Simulation summary

| Compound | Case | Method | Remark | Result |
|---|---|---|---|---|
| TiO2 (anatase, 8 f.u.) with P on 2 of the Ti sites and N on 2 of the O sites | space group P21, fully optimized lattice, most stable atomic arrangement found | r2SCAN+rVV10 | not checked against measurements | avg. bond distance for Ti 1.932 Å; ECN of Ti 5.4; avg. bond distance for P 1.584 Å; ECN of P 3.9 |
| rutile TiO2 with 1 Zr for Ti in 8 formula units | (001) film at -2% biaxial strain, space group C2/m | r2SCAN+rVV10 | not checked against measurements | avg. bond distance for Ti 1.944 Å; minimum bond length around Ti 1.880 Å; ECN of Ti 5.9; max. Ti displacement from ideal site 0.11 Å; avg. bond distance for Zr 2.057 Å; minimum bond length around Zr 2.022 Å |
| TiO2 in the rutile structure | (110) film coherently strained by -2% in plane, Imma space group | r2SCAN+rVV10 | not checked against measurements | avg. bond distance for Ti 1.928 Å; minimum bond length around Ti 1.866 Å; ECN of Ti 5.8; max. Ti displacement from ideal site 0.14 Å; max. O displacement from ideal site 0.03 Å |
| a (001) superlattice of rutile TiO2 and GeO2 | 3 and 1 cation planes in turn, stress-free, space group Amm2 | r2SCAN+rVV10 | not checked against measurements | avg. bond distance for Ti 1.948 Å; minimum bond length around Ti 1.888 Å; ECN of Ti 5.9; max. Ti displacement from ideal site 0.12 Å; avg. bond distance for Ge 1.899 Å; minimum bond length around Ge 1.889 Å |
| coherent rutile TiO2/ZrO2 multilayer with periodic (110) stacking | 2/2 cation-plane stacking, zero stress, P-1 symmetry | r2SCAN+rVV10 | not checked against measurements | avg. bond distance for Ti 1.939 Å; minimum bond length around Ti 1.798 Å; ECN of Ti 4.9; max. Ti displacement from ideal site 0.27 Å; avg. bond distance for Zr 2.076 Å; minimum bond length around Zr 2.055 Å |
| perovskite-phase BaTiO3 with 1 magnesium and 2 tantalum co-substituted for titanium in every 8 formula units | lowest-energy configuration in the search, zero-stress geometry, symmetry Cm | r2SCAN+rVV10 | not checked against measurements | avg. bond distance for Ti 1.950 Å; minimum bond length around Ti 1.826 Å; ECN of Ti 5.1; max. Ti displacement from ideal site 0.20 Å; max. O displacement from ideal site 0.14 Å |
| coherent rutile TiO2/HfO2 multilayer with periodic (001) stacking | 2/1 cation-plane stacking, zero stress, P21/c symmetry | r2SCAN+rVV10 | not checked against measurements; the rutile cell can't hold a distortion that may lower it; functionals give different space groups | avg. bond distance for Ti 1.962 Å; minimum bond length around Ti 1.929 Å; ECN of Ti 5.9; max. Ti displacement from ideal site 0.05 Å; avg. bond distance for Hf 2.070 Å; minimum bond length around Hf 2.065 Å |
| α-PbO2-type TiO2 with 1 B for Ti and 1 Ta for Ti in 8 formula units | lowest arrangement found, stress-free, space group P1 | r2SCAN+rVV10 | not checked against measurements; the α-PbO2-type cell's phonons weren't tested | avg. bond distance for Ti 1.930 Å; ECN of Ti 5.3; avg. bond distance for B 1.388 Å; ECN of B 3; avg. bond distance for Ta 1.962 Å; ECN of Ta 5.4 |
| anatase-type TiO2 containing 1 oxygen vacancy and 1 Ti-site Be for every 12 formula units | lowest-energy configuration in the search, zero-stress geometry, symmetry Cm | r2SCAN+rVV10 | not checked against measurements | avg. bond distance for Ti 1.923 Å; minimum bond length around Ti 1.766 Å; ECN of Ti 5.5; max. Ti displacement from ideal site 0.38 Å; avg. bond distance for Be 1.661 Å; minimum bond length around Be 1.630 Å |
| (Zn, Sb) co-doped anatase TiO2 (1 Zn_Ti + 2 Sb_Ti in 8 f.u.) | space group P2, fully optimized lattice, most stable atomic arrangement found | r2SCAN+rVV10 | not checked against measurements | avg. bond distance for Ti 1.945 Å; minimum bond length around Ti 1.859 Å; ECN of Ti 5.7; max. Ti displacement from ideal site 0.09 Å; avg. bond distance for Sb 1.970 Å; minimum bond length around Sb 1.940 Å |
| α-PbO2-type TiO2 with 4 Al for Ti and 2 O vacancies in 12 formula units | single stress-free SQS cell, P1 | r2SCAN+rVV10 | not checked against measurements; the α-PbO2-type cell is partly reconstructed; the α-PbO2-type cell's phonons weren't tested | avg. bond distance for Ti 1.891 Å; ECN of Ti 4.8; avg. bond distance for Al 1.811 Å; ECN of Al 4.5 |
| rutile TiO2 codoped with 1 Ba_Ti and 2 F_O per 16 f.u. | space group P1, fully optimized lattice, most stable atomic arrangement found | r2SCAN+rVV10 | not checked against measurements; the rutile cell is partly reconstructed; the rutile cell can't hold a distortion that may lower it | avg. bond distance for Ti 1.943 Å; minimum bond length around Ti 1.780 Å; ECN of Ti 5.4; max. Ti displacement from ideal site 0.28 Å; avg. bond distance for Ba 2.418 Å; minimum bond length around Ba 2.347 Å |
| TiO2:Lu,Ta (rutile, 1 Lu_Ti + 1 Ta_Ti in 8 f.u.) | lowest-energy configuration in the search, zero-stress geometry, symmetry Cm | r2SCAN+rVV10 | not checked against measurements | avg. bond distance for Ti 1.950 Å; minimum bond length around Ti 1.838 Å; ECN of Ti 5.6; max. Ti displacement from ideal site 0.22 Å; avg. bond distance for Lu 2.140 Å; minimum bond length around Lu 2.116 Å |